DFT results

r2SCAN with HSE06's shift predicts that amorphous Si–Te–Se (9 at.% Si, 77 at.% Te and 14 at.% Se) (remark: a learned potential made the glass; this method failed a lab check: Tauc gap, between like materials) has a calculated Tauc optical gap of 0.613 eV.
r²SCAN gives amorphous Al-Hf-Si-O-N (cation ratio Al:Hf:Si = 38:33:29, N/(N+O) = 0.32) (remark: a learned potential made the glass) a DC dielectric constant of 11.4.
r²SCAN gives amorphous Zn56Sn24W20 oxide (remark: a learned potential made the glass) a DC dielectric constant of 12.9.
r2SCAN+rVV10 predicts that amorphous germanium-selenium (25 at.% Ge and 75 at.% Se) (remark: a learned potential made the glass) has a mass density of 4.180 g cm⁻³, an elastic modulus of 14.7 GPa, an average coordination number Z of 2.50, an average bond distance of 2.375 Å and a formation energy of -0.138 eV atom⁻¹.
r²SCAN predicts that amorphous Fe–B–P (82 at.% Fe, 11 at.% B and 7 at.% P) (remark: a learned potential made the glass) has a mass density of 7.263 g cm⁻³, an average coordination number Z of 12.2, an average bond distance of 2.513 Å and a formation energy of -0.00257 eV atom⁻¹.
r2SCAN with HSE06's shift gives amorphous tin gallium indium oxide (Sn0.6Ga0.35In0.05O1.8) (remark: a learned potential made the glass) a refractive index at 633 nm of 2.048.
r²SCAN predicts that amorphous Al-O-N (N/(N+O) = 0.43) (remark: a learned potential made the glass) has a DC dielectric constant of 9.45.
r²SCAN gives amorphous Ta0.38Ga0.26Ti0.22Si0.14Ox (remark: a learned potential made the glass) a DC dielectric constant of 14.9.
r2SCAN+rVV10 predicts that amorphous Ta0.41Zn0.24Ti0.23W0.12Ox (remark: a learned potential made the glass) has a mass density of 6.367 g cm⁻³, an elastic modulus of 89.4 GPa, an average cation CN of 5.30, an average bond distance of 1.951 Å and a formation energy of -2.73 eV atom⁻¹.
r²SCAN gives amorphous In–Ge–Se (19 at.% In, 38 at.% Ge and 43 at.% Se) (remark: a learned potential made the glass) a DC dielectric constant of 23.8.
r2SCAN with HSE06's shift predicts that amorphous Ga–Ge–Se (22 at.% Ga, 5 at.% Ge and 73 at.% Se) (remark: a learned potential made the glass) has a refractive index at 1550 nm of 2.629.
r2SCAN+rVV10 predicts that amorphous Ge–Te–Se (8 at.% Ge, 20 at.% Te and 72 at.% Se) (remark: a learned potential made the glass) has a mass density of 4.620 g cm⁻³, an elastic modulus of 14.5 GPa, an average coordination number Z of 2.24, an average bond distance of 2.471 Å and a formation energy of 0.0277 eV atom⁻¹.
r2SCAN with HSE06's shift gives amorphous In–As–Sb–Se (14 at.% In, 25 at.% As, 10 at.% Sb and 51 at.% Se) (remark: a learned potential made the glass) a refractive index at 1550 nm of 3.124.
r²SCAN predicts that amorphous indium aluminum gallium oxide (Al/(In+Al+Ga) = 0.2, Ga/(In+Al+Ga) = 0.16) (remark: a learned potential made the glass) has a DC dielectric constant of 13.7.
r²SCAN predicts that amorphous W–Cu–Hf (63 at.% W, 27 at.% Cu and 10 at.% Hf) (remark: a learned potential made the glass) has a mass density of 16.01 g cm⁻³, an average coordination number Z of 12.5, an average bond distance of 2.819 Å and a formation energy of 0.352 eV atom⁻¹.
r2SCAN+rVV10 gives amorphous tin silicon oxide (Si/(Sn+Si) = 0.26) (remark: a learned potential made the glass) a mass density of 5.419 g cm⁻³, an elastic modulus of 102 GPa, an average cation CN of 5.30, an average bond distance of 1.978 Å and a formation energy of -2.00 eV atom⁻¹.